DFT results

Ba₂CrO₃F (P4/nmm) | DFT (PBEsol) (remark: doubtful) | electron effective mass: 0.53 m0
SnGeSeS (Pc) | r²SCAN+rVV10 | electron effective mass: 0.33 m0